First-principles data

Ti8FeNi3 intermetallic in P4/mmm, No. 123 by r²SCAN -> ħω_p 3.81 eV, RMS Fermi velocity 3.26 ×10⁵ m/s, λ × ρ_0 11.7 ×10⁻¹⁶ Ω m², lowest Drude plasma frequency 2.58 eV, Drude plasma energy (maximum over directions) 4.30 eV, product of resistivity and electron mean free path along the most favourable axis 9.16 ×10⁻¹⁶ Ω m²
La6RuRhIr2 intermetallic in R3, No. 146 by r²SCAN -> ħω_p 2.63 eV, RMS Fermi velocity 3.92 ×10⁵ m/s, λ × ρ_0 29.7 ×10⁻¹⁶ Ω m², lowest Drude plasma frequency 2.49 eV, Drude plasma energy (maximum over directions) 2.87 eV, product of resistivity and electron mean free path along the most favourable axis 26.0 ×10⁻¹⁶ Ω m²
Y4NiIn3 in P4/mmm by r²SCAN -> ħω_p 3.94 eV, RMS Fermi velocity 5.23 ×10⁵ m/s, λ × ρ_0 18.0 ×10⁻¹⁶ Ω m², lowest Drude plasma frequency 3.14 eV, Drude plasma energy (maximum over directions) 4.29 eV, product of resistivity and electron mean free path along the most favourable axis 15.5 ×10⁻¹⁶ Ω m²
β-CuSe by r²SCAN -> ħω_p 3.21 eV, RMS Fermi velocity 5.04 ×10⁵ m/s, λ × ρ_0 24.4 ×10⁻¹⁶ Ω m², lowest Drude plasma frequency 1.34 eV, Drude plasma energy (maximum over directions) 3.92 eV, product of resistivity and electron mean free path along the most favourable axis 16.2 ×10⁻¹⁶ Ω m²
Sr4Ir2Zn3 intermetallic in C2/m, No. 12 by r²SCAN -> ħω_p 2.67 eV, RMS Fermi velocity 3.77 ×10⁵ m/s, λ × ρ_0 28.0 ×10⁻¹⁶ Ω m², lowest Drude plasma frequency 2.22 eV, Drude plasma energy (maximum over directions) 3.00 eV, product of resistivity and electron mean free path along the most favourable axis 23.6 ×10⁻¹⁶ Ω m²
La3Ni2Ga in P21/c by r²SCAN -> ħω_p 1.58 eV, RMS Fermi velocity 1.62 ×10⁵ m/s, λ × ρ_0 34.4 ×10⁻¹⁶ Ω m², lowest Drude plasma frequency 1.49 eV, Drude plasma energy (maximum over directions) 1.65 eV, product of resistivity and electron mean free path along the most favourable axis 30.6 ×10⁻¹⁶ Ω m²
LaZrAu2Ga2 intermetallic in P-6m2, No. 187 by r²SCAN -> ħω_p 3.38 eV, RMS Fermi velocity 3.89 ×10⁵ m/s, λ × ρ_0 19.3 ×10⁻¹⁶ Ω m², lowest Drude plasma frequency 3.17 eV, Drude plasma energy (maximum over directions) 3.48 eV, product of resistivity and electron mean free path along the most favourable axis 14.9 ×10⁻¹⁶ Ω m²
Mg2CuZn2 intermetallic in Cmc21, No. 36 by r²SCAN -> ħω_p 5.71 eV, RMS Fermi velocity 9.29 ×10⁵ m/s, λ × ρ_0 15.2 ×10⁻¹⁶ Ω m², lowest Drude plasma frequency 3.82 eV, Drude plasma energy (maximum over directions) 7.36 eV, product of resistivity and electron mean free path along the most favourable axis 9.71 ×10⁻¹⁶ Ω m²
Am2Ti2O5S2 in I4/mmm, No. 139 by r²SCAN -> ħω_p 0.81 eV, RMS Fermi velocity 2.70 ×10⁵ m/s, λ × ρ_0 211 ×10⁻¹⁶ Ω m², lowest Drude plasma frequency 0.03 eV, Drude plasma energy (maximum over directions) 0.99 eV, product of resistivity and electron mean free path along the most favourable axis 141 ×10⁻¹⁶ Ω m²
La3Ag intermetallic in Imm2, No. 44 by r²SCAN -> ħω_p 2.50 eV, RMS Fermi velocity 2.95 ×10⁵ m/s, λ × ρ_0 25.2 ×10⁻¹⁶ Ω m², lowest Drude plasma frequency 2.27 eV, Drude plasma energy (maximum over directions) 2.76 eV, product of resistivity and electron mean free path along the most favourable axis 20.4 ×10⁻¹⁶ Ω m²
Ca2Cu15Al2 intermetallic in R-3m, No. 166 by r²SCAN -> ħω_p 5.20 eV, RMS Fermi velocity 6.18 ×10⁵ m/s, λ × ρ_0 11.8 ×10⁻¹⁶ Ω m², lowest Drude plasma frequency 5.02 eV, Drude plasma energy (maximum over directions) 5.29 eV, product of resistivity and electron mean free path along the most favourable axis 11.3 ×10⁻¹⁶ Ω m²
HfCoNiPt intermetallic in Pmmm, No. 47 by r²SCAN -> ħω_p 3.21 eV, RMS Fermi velocity 4.32 ×10⁵ m/s, λ × ρ_0 26.2 ×10⁻¹⁶ Ω m², lowest Drude plasma frequency 2.94 eV, Drude plasma energy (maximum over directions) 3.53 eV, product of resistivity and electron mean free path along the most favourable axis 21.8 ×10⁻¹⁶ Ω m²
K3NpSn2S6 in C2/m by r2SCAN+rVV10 -> ħω_p 1.25 eV, RMS Fermi velocity 2.31 ×10⁵ m/s, λ × ρ_0 79.1 ×10⁻¹⁶ Ω m², lowest Drude plasma frequency 0.10 eV, Drude plasma energy (maximum over directions) 1.55 eV, product of resistivity and electron mean free path along the most favourable axis 51.6 ×10⁻¹⁶ Ω m²
Ba2AsSe5 in Cm, No. 8 by r2SCAN+rVV10 -> ħω_p 2.81 eV, RMS Fermi velocity 6.55 ×10⁵ m/s, λ × ρ_0 41.9 ×10⁻¹⁶ Ω m², lowest Drude plasma frequency 0.58 eV, Drude plasma energy (maximum over directions) 4.75 eV, product of resistivity and electron mean free path along the most favourable axis 14.8 ×10⁻¹⁶ Ω m²
BaCaMg2Rh intermetallic in P4/mmm, No. 123 by r²SCAN -> ħω_p 3.50 eV, RMS Fermi velocity 4.98 ×10⁵ m/s, λ × ρ_0 20.9 ×10⁻¹⁶ Ω m², lowest Drude plasma frequency 3.48 eV, Drude plasma energy (maximum over directions) 3.54 eV, product of resistivity and electron mean free path along the most favourable axis 19.3 ×10⁻¹⁶ Ω m²
Ca2Ir2GaAl in Ibam by r²SCAN -> ħω_p 3.25 eV, RMS Fermi velocity 4.33 ×10⁵ m/s, λ × ρ_0 23.2 ×10⁻¹⁶ Ω m², lowest Drude plasma frequency 1.78 eV, Drude plasma energy (maximum over directions) 3.85 eV, product of resistivity and electron mean free path along the most favourable axis 18.0 ×10⁻¹⁶ Ω m²